Computed values

With HSE06, we obtain for cubic Pt-In-Fe compound Pt8In15Fe (F-43m, no. 216) a DOS within ~0.4 eV of E_F of 0.384 states/eV per atom, a spin polarization ratio near the Fermi energy of -11.71 % and a maximum atom-resolved spin moment of 3.706 μB.
Calculations on a neutral nickel monovacancy in monoclinic barium iron nickel phosphide (BaFeNiP2) (C2, no. 5) (periodic cell with 30 atoms) with PBEsol yield a DOS within ~0.4 eV of E_F of 0.683 states/eV per atom, a total magnetization of the cell of 0.004 μB and a maximum atom-resolved spin moment of 1.076 μB.
With optB88-vdW, we obtain for copper substituting for gold in monoclinic Sr-Rh-Au compound Sr8RhAu2 (C2/m, no. 12) (site fraction 1/6) a DOS within ~0.4 eV of E_F of 0.666 states/eV per atom.
With HSE06, we obtain for molybdenum substituting for niobium (next to 6 Nb and 2 Ti) in tetragonal Ti-Nb compound TiNb8 (I4/mmm, no. 139) (site fraction 1/24) a DOS within ~0.4 eV of E_F of 1.127 states/eV per atom.
With TPSS, we obtain for a neutral scandium monovacancy in hexagonal scandium niobium boride (Sc2NbB6) (P6/mmm, no. 191) (periodic cell with 27 atoms) a DOS within ~0.4 eV of E_F of 0.206 states/eV per atom.
With HSE06, we obtain for indium substituting for magnesium (next to 8 Mg and 4 Sc) in tetragonal Mg-Sc compound Mg5Sc4 (I4/mmm, no. 139) (20% In doping) a DOS within ~0.4 eV of E_F of 0.622 states/eV per atom.
With HISS, we obtain for tetragonal Fe-Ir compound Fe25Ir2 (I4/mmm, no. 139) (intermediate pair configuration) a DOS within ~0.4 eV of E_F of 0.492 states/eV per atom.
With HSE06, we obtain for silver substituting for platinum (site 2 of 3) in monoclinic Sr-Pt compound SrPt3 (C2/m, no. 12) (site fraction 1/27) a DOS within ~0.4 eV of E_F of 0.438 states/eV per atom.